DFT results

Formula; Symmetry; experiment; Functional; net magnetic moment μ [Bohr magnetons per atom]
SrTh13RuS13; P4/mmm; -; r2SCAN+rVV10; 0.00
Sr2Y2As3; R-3m; -; optB86b-vdW; 0.00
rhombohedral NiCo₃Si₄; R3, rhombohedral; -; r2SCAN; 0.00
rhombohedral ordered Ga₀.₅Al₀.₅P; R3m, rhombohedral; -; r2SCAN; 0.00
orthorhombic IrHfAs; Pnma, orthorhombic; -; r2SCAN; 0.00
Na2Ba2YB3N6; Fmmm; -; HSE06; 0.00
cubic GaNi₃; Pm3̄m, cubic; "GaNi3 (Pm-3m): saturation moment per atom = 0.122 μB (doped with 1 at.% Fe; printed per Fe atom, magnetization)"; r2SCAN; 0.24
rhombohedral RhMgO₃; R3̄, rhombohedral; -; r2SCAN; 0.20
monoclinic BC₃₅N₂; Cm, monoclinic; -; r2SCAN+rVV10; 0.01
trigonal LaNa₃As₂; P3̄m1, trigonal; -; r2SCAN; 0.00
orthorhombic RhCoAs; Pnma, orthorhombic; -; r2SCAN; 0.28
monoclinic ZnCdCa₃As₂S₂; P2/m, monoclinic; -; r2SCAN+rVV10; 0.00